Simulation summary

crystal & symmetry & theory & remark & energy relative to the composition-weighted average of HgMg$_{3}$Te$_{4}$ and HgMg$_{3}$Se$_{4}$ in their Amm2 forms [meV atom⁻¹] \\
\hline
Mg$_{3}$HgTe$_{2}$Se$_{2}$ & Amm2 & r2SCAN+SOC & doubtful: it includes the strain energy of another functional's geometry & 16.50 \\